First-principles data

Q: What does scalar-relativistic r2SCAN give for the zinc–hafnium neutral-atom pair in isolation (lowest electronic state found, relative to the separate atoms) (remark: not checked against measurements; lacks spin-orbit coupling, which matters here)?
A: The two-body interaction energy at 1 Å separation is 155.5 eV, the two-body interaction energy at 1.1 Å separation is 97.90 eV, the two-body interaction energy at 1.2 Å separation is 62.33 eV, the two-body interaction energy at 1.3 Å separation is 40.23 eV, the two-body interaction energy at 1.4 Å separation is 26.37 eV and the two-body interaction energy at 1.5 Å separation is 17.53 eV.

Task: estimate the rev-vdW-DF2 on r2SCAN+rVV10 geometries result for one CO molecule in organosilicate glass (SiCOH) with 25% of the bridging O atoms replaced by CH2 (Si32C16O48H32 supercell) (at one cell's bottleneck, in a ring of 8 Si, 2 C and 6 O atoms, centred 1.32 Å from the nearest atom of the undisturbed glass, closest contact O to H 2.35 Å) (remark: not checked against measurements; the glass is a bond-switching model; the top is approximate, as no saddle converged).
Answer: permeation energy barrier ΔE_perm (top of the easiest pathway through the glass, with the free gas as zero) 0.64 eV and percolation barrier for diffusion through the glass, measured from the deepest site 0.92 eV

Task: estimate the HSE06 ΔSCF result for an O atom (bonded to 4 Zn at 1.97 to 1.98 Å; 5.6 Å into the ZnO from the interface) in a stack of Al2O3 (amorphous) on (11-20) ZnO (remark: atoms' shifts narrowly missed their lab check; one small model of the interface).
Answer: O 1s core-level shift with respect to the mean binding energy in the ZnO interior -0.01 eV

Q: What does PBE0-D3(BJ) give for the gas-phase reaction IrCp(vtms)(CO) → IrCp(CO) + SiMe3(vinyl) (vtms: vinyltrimethylsilane) (remark: not checked against measurements; a ground state's spin is unsure)?
A: The bond-breaking enthalpy at 298 K is 262.2 kJ mol⁻¹ and the entropy change of the reaction at 298 K and 1 bar is 216 J/(mol K).